Calculated properties

Zr2PtNi (No. 11) by r2SCAN => average Zr-site bond length (7 nearest neighbors) 2.780 angstrom